Calculated properties

Hf1 Ni1 Si1 in P$\bar{6}$2m, hexagonal by r2SCAN => volume 14.5 Å^3/atom
Ba1 Bi1 Mn1 Sn1 in I4/mmm, tetragonal by r²SCAN+rVV10 => K$_0$ 38 GPa